MgGeTeO6 (P312) was studied in DFT (PBEsol), where its Voigt–Reuss–Hill shear modulus equals 71.02 GPa, its Hill Young's modulus EH equals 179.9 GPa, its single-crystal elastic constant C11 equals 303.6 GPa, its single-crystal elastic constant C12 equals 127.2 GPa and its single-crystal elastic constant C13 equals 56.23 GPa.
Within DFT-LDA, Mg2SeTe (P4/mmm) is found to have a Voigt–Reuss–Hill shear modulus of 41.69 GPa, a Hill Young's modulus EH of 101.8 GPa, a single-crystal elastic constant C11 of 115.5 GPa, a single-crystal elastic constant C12 of 38.55 GPa and a single-crystal elastic constant C13 of 27.98 GPa.
Ba2LaBiO6 (R-3) was studied in MACE-MPA-0 (machine-learned potential) (remark: doubtful: the cell is unstable against strain in DFT), where its Voigt–Reuss–Hill shear modulus equals 39.35 GPa, its Hill Young's modulus EH equals 104.8 GPa, its single-crystal elastic constant C11 equals 170.3 GPa, its single-crystal elastic constant C12 equals 88.15 GPa, its single-crystal elastic constant C13 equals 69.59 GPa and its single-crystal elastic constant C33 equals 144.2 GPa.
BaAlF6 (Fm-3m) was studied in SevenNet-l3i5 (machine-learned potential), where its Voigt–Reuss–Hill shear modulus equals 12.66 GPa, its Hill Young's modulus EH equals 35.14 GPa, its single-crystal elastic constant C11 equals 104.0 GPa, its single-crystal elastic constant C12 equals 26.31 GPa, its single-crystal elastic constant C44 equals 4.56 GPa and its Poisson's ratio (Hill) equals 0.388.
Cs2PdH6 (Fm-3m) was studied in MACE-MPA-0 (machine-learned potential), where its Voigt–Reuss–Hill shear modulus equals 9.26 GPa, its Hill Young's modulus EH equals 24.15 GPa, its single-crystal elastic constant C11 equals 32.39 GPa, its single-crystal elastic constant C12 equals 14.70 GPa, its single-crystal elastic constant C44 equals 9.54 GPa and its Poisson's ratio (Hill) equals 0.305.
Within MACE-MPA-0 (machine-learned potential), YLu5Al2O2 (I4/mmm) is found to have a Voigt–Reuss–Hill shear modulus of 52.57 GPa, a Hill Young's modulus EH of 130.1 GPa, a max. Γ phonon freq. (computed cell) of 325.4 cm^-1, an enthalpy of mixing ΔH_mix from the Pm-3m end members Y3AlO and Lu3AlO of 1.182 meV atom⁻¹, a Poisson's ratio (Hill) of 0.237 and a longitudinal sound speed in the polycrystalline material of 4.237 km/s.
Within PET-OMAD-S (machine-learned potential), GeSi3O8 (P2/m) is found to have a Voigt–Reuss–Hill shear modulus of 187.4 GPa, a Hill Young's modulus EH of 456.0 GPa, a Poisson's ratio (Hill) of 0.216, a longitudinal sound speed in the polycrystalline material of 10.40 km/s, a polycrystalline transverse sound velocity of 6.258 km/s and a Debye temperature ΘD from the average sound velocity of 1020 K.
Within MACE-MPA-0 (machine-learned potential), Sc5AlSb6 (R3) is found to have a Voigt–Reuss–Hill shear modulus of 12.50 GPa, a Hill Young's modulus EH of 34.65 GPa, a single-crystal elastic constant C11 of 68.10 GPa, a single-crystal elastic constant C12 of 53.38 GPa, a single-crystal elastic constant C13 of 30.89 GPa and a single-crystal elastic constant C33 of 89.66 GPa.
Within rigid-ion Morse (force field), Sr5BaO6 (C2/m) is found to have a Voigt–Reuss–Hill shear modulus of 38.72 GPa, a Hill Young's modulus EH of 98.44 GPa, a Poisson's ratio (Hill) of 0.271, a longitudinal sound speed in the polycrystalline material of 4.838 km/s, a polycrystalline transverse sound velocity of 2.711 km/s and a Debye temperature ΘD from the average sound velocity of 345.1 K.
Hg3Se2Te (P3m1) was studied in DFT (PBEsol), where its Voigt–Reuss–Hill shear modulus equals 13.22 GPa, its Hill Young's modulus EH equals 36.26 GPa, its single-crystal elastic constant C11 equals 65.29 GPa, its single-crystal elastic constant C12 equals 41.51 GPa, its single-crystal elastic constant C13 equals 32.91 GPa and its single-crystal elastic constant C33 equals 78.12 GPa.
Nb4RuAlN2 (P-6m2) was studied in PET-MAD-S 1.6 (machine-learned potential), where its Voigt–Reuss–Hill shear modulus equals 83.18 GPa, its Hill Young's modulus EH equals 219.7 GPa, its single-crystal elastic constant C11 equals 336.9 GPa, its single-crystal elastic constant C12 equals 113.7 GPa, its single-crystal elastic constant C13 equals 151.2 GPa and its single-crystal elastic constant C33 equals 334.0 GPa.
Within PET-OMat-S (machine-learned potential), LiSbSe2 (R-3m) is found to have a Voigt–Reuss–Hill shear modulus of 22.19 GPa, a Hill Young's modulus EH of 55.94 GPa, a single-crystal elastic constant C11 of 77.98 GPa, a single-crystal elastic constant C12 of 26.80 GPa, a single-crystal elastic constant C13 of 21.71 GPa and a single-crystal elastic constant C33 of 58.51 GPa.
Ir7Cu (Fm-3m) was studied in PET-OMat-S (machine-learned potential), where its Voigt–Reuss–Hill shear modulus equals 152.2 GPa, its Hill Young's modulus EH equals 390.3 GPa, its single-crystal elastic constant C11 equals 447.1 GPa, its single-crystal elastic constant C12 equals 224.8 GPa, its single-crystal elastic constant C44 equals 187.8 GPa and its Poisson's ratio (Hill) equals 0.282.
Within PET-MAD-S 1.6 (machine-learned potential), Zr4C2AsSe (P-6m2) is found to have a Voigt–Reuss–Hill shear modulus of 102.7 GPa, a Hill Young's modulus EH of 249.8 GPa, a single-crystal elastic constant C11 of 254.4 GPa, a single-crystal elastic constant C12 of 72.64 GPa, a single-crystal elastic constant C13 of 92.70 GPa and a single-crystal elastic constant C33 of 304.1 GPa.
LaZrSbO6 (P312) was studied in DFT (PBEsol), where its Voigt–Reuss–Hill shear modulus equals 53.14 GPa, its Hill Young's modulus EH equals 140.8 GPa, its single-crystal elastic constant C11 equals 246.3 GPa, its single-crystal elastic constant C12 equals 126.7 GPa and its single-crystal elastic constant C13 equals 94.01 GPa.
Nb2Si (I4/mcm) was studied in PET-OMAD-S (machine-learned potential), where its Voigt–Reuss–Hill shear modulus equals 65.59 GPa, its Hill Young's modulus EH equals 172.0 GPa, its single-crystal elastic constant C11 equals 232.3 GPa, its single-crystal elastic constant C12 equals 125.6 GPa, its single-crystal elastic constant C13 equals 120.8 GPa and its single-crystal elastic constant C33 equals 179.7 GPa.
TaRu2RhAl2 (P4mm) was studied in PET-OMat-S (machine-learned potential), where its Voigt–Reuss–Hill shear modulus equals 95.38 GPa, its Hill Young's modulus EH equals 247.3 GPa, its single-crystal elastic constant C11 equals 306.0 GPa, its single-crystal elastic constant C12 equals 153.6 GPa, its single-crystal elastic constant C13 equals 137.6 GPa and its single-crystal elastic constant C33 equals 353.1 GPa.
Within MACE-MPA-0 (machine-learned potential), Ba10InGa (I4/mmm) is found to have a Voigt–Reuss–Hill shear modulus of 7.16 GPa, a Hill Young's modulus EH of 18.16 GPa, a max. Γ phonon freq. (computed cell) of 95.09 cm^-1, an enthalpy of mixing ΔH_mix from the P4/mmm end members Ba5Ga and Ba5In of 3.711 meV atom⁻¹, a Poisson's ratio (Hill) of 0.269 and a longitudinal sound speed in the polycrystalline material of 2.379 km/s.
BaTi2P2 (I4/mmm) was studied in PET-OMat-S (machine-learned potential), where its Voigt–Reuss–Hill shear modulus equals 35.63 GPa, its Hill Young's modulus EH equals 88.61 GPa, its single-crystal elastic constant C11 equals 104.8 GPa, its single-crystal elastic constant C12 equals 45.81 GPa, its single-crystal elastic constant C13 equals 31.52 GPa and its single-crystal elastic constant C33 equals 93.71 GPa.
Mg2LaHgP3 (P63/mmc) was studied in BEEF-vdW, where its Voigt–Reuss–Hill shear modulus equals 27.18 GPa, its Hill Young's modulus EH equals 70.65 GPa, its single-crystal elastic constant C11 equals 115.2 GPa, its single-crystal elastic constant C12 equals 47.77 GPa, its single-crystal elastic constant C13 equals 27.16 GPa and its single-crystal elastic constant C33 equals 99.98 GPa.
CdHg2Zn3Se6 (P3m1) was studied in Stillinger-Weber (force field), where its Voigt–Reuss–Hill shear modulus equals 25.42 GPa, its Hill Young's modulus EH equals 66.77 GPa, its single-crystal elastic constant C11 equals 104.6 GPa, its single-crystal elastic constant C12 equals 45.32 GPa, its single-crystal elastic constant C13 equals 37.52 GPa and its single-crystal elastic constant C33 equals 90.09 GPa.
AgSc2AsSe2 (I-4m2) was studied in PET-OMat-S (machine-learned potential), where its Voigt–Reuss–Hill shear modulus equals 6.23 GPa, its Hill Young's modulus EH equals 17.93 GPa, its single-crystal elastic constant C11 equals 63.21 GPa, its single-crystal elastic constant C12 equals 41.38 GPa, its single-crystal elastic constant C13 equals 45.23 GPa and its single-crystal elastic constant C33 equals 49.82 GPa.
Al5P2As3 (Cm) was studied in PET-OMAD-S (machine-learned potential), where its Voigt–Reuss–Hill shear modulus equals 37.92 GPa, its Hill Young's modulus EH equals 97.12 GPa, its Poisson's ratio (Hill) equals 0.280, its empirically predicted hardness HV equals 5.726 GPa, its longitudinal sound speed in the polycrystalline material equals 6.230 km/s and its polycrystalline transverse sound velocity equals 3.441 km/s.
Within PET-OMAD-S (machine-learned potential), Cs3Ag3Sb2 (R-3m) is found to have a Voigt–Reuss–Hill shear modulus of 6.62 GPa, a Hill Young's modulus EH of 17.68 GPa, a single-crystal elastic constant C11 of 24.64 GPa, a single-crystal elastic constant C12 of 13.06 GPa, a single-crystal elastic constant C13 of 13.31 GPa and a single-crystal elastic constant C33 of 34.42 GPa.
In5As4Sb (I-4) was studied in GFN1-xTB (tight binding), where its Voigt–Reuss–Hill shear modulus equals 11.81 GPa, its Hill Young's modulus EH equals 32.81 GPa, its single-crystal elastic constant C11 equals 61.95 GPa, its single-crystal elastic constant C12 equals 40.94 GPa, its single-crystal elastic constant C13 equals 44.17 GPa and its single-crystal elastic constant C33 equals 59.51 GPa.
In the lab, SiC (4H, P63mc) shows a Young's modulus of 480 GPa (single crystal, 298 K, p-type layer, doubly-clamped beams, resonant beam frequency). In the lab, SiC (4H, P63mc) at ambient pressure shows a C11 of 507 GPa (single crystal, Brillouin scattering). In the lab, SiC (hexagonal (4H, 6H), P63mc) at ambient pressure shows a C12 of 95 GPa (single crystal, one value given for both 4H and 6H) and a C13 of 56 GPa (single crystal, one value given for both 4H and 6H). In the lab, SiC (phase not stated) at ambient pressure shows a shear modulus of 168 GPa (298 K). 4H-SiC (P63mc) (at 5 GPa) was studied in r2SCAN meta-GGA, where its Voigt–Reuss–Hill shear modulus equals 208.2 GPa, its Hill Young's modulus EH equals 487.5 GPa, its single-crystal elastic constant C11 equals 554.6 GPa, its single-crystal elastic constant C12 equals 126.5 GPa and its single-crystal elastic constant C13 equals 62.25 GPa.
Y4AuZn2Al (R-3m) was studied in PET-OMat-S (machine-learned potential), where its Voigt–Reuss–Hill shear modulus equals 30.21 GPa, its Hill Young's modulus EH equals 78.30 GPa, its single-crystal elastic constant C11 equals 112.8 GPa, its single-crystal elastic constant C12 equals 44.63 GPa, its single-crystal elastic constant C13 equals 34.98 GPa and its single-crystal elastic constant C33 equals 121.4 GPa.
K2BaW2O8 (R-3m) was studied in CHGNet 0.3.0 (machine-learned potential), where its Voigt–Reuss–Hill shear modulus equals 3.83 GPa, its Hill Young's modulus EH equals 10.84 GPa, its single-crystal elastic constant C11 equals 30.38 GPa, its single-crystal elastic constant C12 equals 17.53 GPa, its single-crystal elastic constant C13 equals 12.94 GPa and its single-crystal elastic constant C33 equals 46.24 GPa.
Within PET-OMat-S (machine-learned potential), Zn2Ga2Sn2BiSb5 (C2) is found to have a Voigt–Reuss–Hill shear modulus of 20.36 GPa, a Hill Young's modulus EH of 52.18 GPa, a max. Γ phonon freq. (computed cell) of 195.1 cm^-1, an enthalpy of mixing ΔH_mix from the Imm2 end members ZnGaSnSb3 and ZnGaSnBi3 of -1.858 meV atom⁻¹, a Poisson's ratio (Hill) of 0.282 and a longitudinal sound speed in the polycrystalline material of 3.446 km/s.
Within DFT-LDA, Ca2SnSe2S2 (Pbam) is found to have a Voigt–Reuss–Hill shear modulus of 32.15 GPa, a Hill Young's modulus EH of 81.40 GPa, a max. Γ phonon freq. (computed cell) of 291.8 cm^-1, a Poisson's ratio (Hill) of 0.266, a longitudinal sound speed in the polycrystalline material of 4.846 km/s and a polycrystalline transverse sound velocity of 2.736 km/s.
ZnSiN2 (R3m) was studied in PET-OMat-S+D3(BJ) (machine-learned potential), where its Voigt–Reuss–Hill shear modulus equals 92.46 GPa, its Hill Young's modulus EH equals 235.6 GPa, its single-crystal elastic constant C11 equals 320.4 GPa, its single-crystal elastic constant C12 equals 108.1 GPa, its single-crystal elastic constant C13 equals 85.59 GPa and its single-crystal elastic constant C33 equals 365.1 GPa.
Within PET-OMAD-S (machine-learned potential), Rh2CuGa (Fm-3m) is found to have a Voigt–Reuss–Hill shear modulus of 78.78 GPa, a Hill Young's modulus EH of 208.8 GPa, a single-crystal elastic constant C11 of 258.4 GPa, a single-crystal elastic constant C12 of 170.0 GPa, a single-crystal elastic constant C44 of 116.0 GPa and a Poisson's ratio (Hill) of 0.326.